formula, space group, theory, result
Y2PtCu3, "Pmm2, no. 25", DFT-r2SCAN, elastic constant (C11) 111 GPa; elastic constant (C12) 68.8 GPa; elastic constant (C13) 68.6 GPa; elastic constant (C22) 147 GPa; elastic constant (C23) 120 GPa; elastic constant (C33) 152 GPa
SrPuCl4, C2/c, r2SCAN+rVV10, energy above hull 0.0 meV/atom; cohesive energy 4.46 eV/atom; density 4.92 g/cm³; formation energy with spin-orbit coupling -2.592 eV/atom